SrScCuTe3 (space group P21/m), (010) surface, 8.4 Å film by DFT-PBEsol => CBM depth below vacuum 3.60 eV
Ti6MnP2 (space group P31m), Hf substituting for Ti (12-fold site), 1 in 18 by PET-OMAD-S (machine-learned potential) => substitutional energy 0.58 eV
Ba7In3O2 (space group P2/m), La substituting for Ba (site 3 of 4), 1 in 14 by mBEEF => electronic DOS in a window of about ±0.4 eV centered on the Fermi energy 0.489 states/eV per atom
CuPd6AuSn4 (space group No. 164) by DFT-HSE06 => calculated bandgap 0.00 eV
Ca4AsS2Cl (space group No. 139), P substituting for As, 1 out of 4 by B3PW91 => calculated max. energy gap near EF 2.648 eV, calculated gap between the highest occupied and lowest unoccupied levels 2.648 eV
Zn3Ta2O8 (space group No. 15) by r²SCAN+rVV10 => E_f -2.47 eV per atom
Hf3S2SeTe3 (space group R3), sheet, 1 layer by rVV10 => work function Φ 4.76 eV
Au6Sn2Bi (space group No. 15) by DFT-r2SCAN => mean atomic volume 22.0 Å³/atom